Sc10Ag8TlCd (space group I4/mmm) was studied in DFT-r2SCAN, where its crystal density equals 6.609 g/cm^3, its average nearest-neighbor distance ⟨dNN⟩ equals 2.961 Å, its unit-cell parameter a equals 4.857 Å, its unit-cell parameter c equals 34.70 Å, its average nearest-neighbor distance around Cd (CN = 14) equals 3.248 Å and its average nearest-neighbor distance around Tl (CN = 14) equals 3.256 Å. LuSc3HfN4 (space group Cm) was studied in DFT-r2SCAN, where its crystal density equals 7.557 g/cm^3, its average nearest-neighbor distance ⟨dNN⟩ equals 2.184 Å, its unit-cell parameter a equals 10.19 Å, its b-axis length equals 4.583 Å, its unit-cell parameter c equals 7.198 Å and its β (conventional cell) equals 134.6 degrees.